Simulation summary

## oxygen vacancy with 2 nearby Hf replaced by 2 Al, near the interface of monoclinic HfO₂(001) with amorphous SiO₂, 0.2 Å inside the m-HfO₂ layer, measured from interface 1
hybrid DFT (HSE06) results
remark: one site in one model; a nearby site is lower; a lower state of another sort isn't counted; this method missed its lab check
trap energy above the monoclinic HfO₂ valence band, +1/0 transition: 1.08 eV
trap energy above the monoclinic HfO₂ valence band, 0/-1 transition: 4.14 eV